DFT results

crystal  symmetry  system  theory  average Cu 2p3/2 binding energy (core-hole method) [eV]  site-to-site spread in Cu 2p3/2 binding energy (max − min) [eV]
tetragonal SnMgCu$_{2}$Se$_{4}$  I$\bar{4}$, #82  element: Cu  r2SCAN, with a core hole  932.11  0.01